formula	symmetry	system	method	remark	BTE-calculated LTC along the b axis at 300 K using the HSE06 hybrid functional with one element assigned a different mass [W m⁻¹ K⁻¹]	κ<sub>ph</sub> parallel to c at 300 K from the Peierls–Boltzmann equation at the HSE06 level, with one element assigned a different mass [W m⁻¹ K⁻¹]
tetragonal V<sub>4</sub>SrO<sub>9</sub>	P4/n	temperature: 300, mass of: Sr, mass: 300.0	Boltzmann equation in the hybrid HSE06, with Sr's mass set to 300	without scattering by spins	5.06	2.30
RbGd2CuS4	Cmcm	temperature: 300, mass of: Cu, mass: 127.1	Boltzmann equation in the hybrid HSE06, with Cu's mass set to 127.1	without scattering by spins	1.79	2.12